DFT results

With PBEsol at r²SCAN's lattice, we obtain for interstitial H next to interstitial H in zinc-blende ZnS [F-43m] (charge 0, D2d symmetry) a bond length H-H (at the defect, 64-site cell, one k-point) of 0.771 Å.

With PBEsol at r²SCAN's lattice, we obtain for H_i–H_i in hexagonal La2O3 [P-3m1] (C_2h-symmetric defect with net charge 0) a bond length H-H (at the defect) of 0.775 Å.